At the PET-MAD-S 1.6 (machine-learned potential) level, Nb2Ta2CN3 (space group P3m1) shows a Hill shear modulus of 192.1 GPa, an E_Hill of 464.3 GPa, a c11 of 483.7 GPa, a c12 of 123.4 GPa, a c13 of 144.9 GPa and a c33 of 614.7 GPa. At the MACE-MPA-0 (machine-learned potential) level, YAuO2 (space group R-3m) shows a Hill shear modulus of 33.92 GPa, an E_Hill of 92.84 GPa, a c11 of 175.5 GPa, a c12 of 79.04 GPa, a c13 of 83.16 GPa and a c33 of 226.4 GPa. At the MACE-MPA-0 (machine-learned potential) level, TiMnPb (space group P63/mmc) shows a Hill shear modulus of 35.49 GPa, an E_Hill of 93.61 GPa, a c11 of 131.8 GPa, a c12 of 84.00 GPa, a c13 of 41.84 GPa and a c33 of 176.1 GPa. According to GGA-PBEsol, Al5P2AsBi2 (space group I-4m2) has a Hill shear modulus of 32.08 GPa, an E_Hill of 82.32 GPa, a c11 of 116.5 GPa, a c12 of 27.38 GPa and a c13 of 47.97 GPa. According to PET-OMAD-S (machine-learned potential), MgLaScIn (space group F-43m) has a Hill shear modulus of 17.18 GPa, an E_Hill of 46.29 GPa, a c11 of 55.03 GPa, a c12 of 48.13 GPa, a c44 of 42.17 GPa and a VRH Poisson's ratio of 0.347. According to PET-OMat-S (machine-learned potential), HgGeSb2 (space group R-3m) has a Hill shear modulus of 14.86 GPa, an E_Hill of 40.86 GPa, a c11 of 85.90 GPa, a c12 of 43.86 GPa, a c13 of 38.93 GPa and a c33 of 75.74 GPa. According to PET-MAD-S 1.6 (machine-learned potential), Ti4Pt (space group R-3m) has a Hill shear modulus of 49.40 GPa, an E_Hill of 130.8 GPa, a c11 of 199.6 GPa, a c12 of 94.23 GPa, a c13 of 71.31 GPa and a c33 of 237.6 GPa. At the GGA-PBEsol level, ScInS2 (space group R-3m) shows a Hill shear modulus of 31.70 GPa, an E_Hill of 79.71 GPa, a c11 of 100.3 GPa, a c12 of 26.54 GPa and a c13 of 32.02 GPa.